Calculated properties

* a-InGaZnO4 obtained at a quenching rate of 270 K ps⁻¹, O atom (neighbours Zn at 1.90 Å (which has 4 O), In at 2.00 Å (3 O), In at 2.07 Å (5 O); 3.54 Å from the defect) at an O vacancy holding one H (charge 0; as H on metal; the missing O was bonded to 1 In and 3 Zn; nearest metals Zn at 1.9 Å, Zn at 2.1 Å, Zn at 2.3 Å, In at 2.5 Å and Ga at 3.7 Å): HSE06 on r2SCAN geometries (remark: not checked against measurements; a learned potential made the glass; the structure isn't a minimum in HSE06; this form is never the stable one in HSE06) Fermi contact coupling A_iso of ¹⁷O -53.3 MHz, principal ¹⁷O hyperfine coupling constant of smallest magnitude -41.2 MHz, ¹⁷O HFC tensor principal value of intermediate magnitude -42.3 MHz, principal value of A(¹⁷O) with the largest magnitude -76.3 MHz